Calculated properties

| Compound | Space group | System | Method | Remark | Surface energy [J m-2] |
|---|---|---|---|---|---|
| VMoN2 | P-6m2 | (11-20) surface, 6.9 Å film | optB88-vdW | doubtful: it includes the strain energy of another functional's geometry | 2.81 |
| disodium sulfate-V | - | (010) facet, 4.9 Å film | DFT-PBEsol | - | 0.29 |
| Ta3Hf | Cmmm | (010) facet, 4.7 Å film | DFT-PBEsol | - | 2.33 |
| Ga3InAs2Sb2 | P3m1 | (11-20) facet, 6.4 Å film | DFT-PBE | - | 0.34 |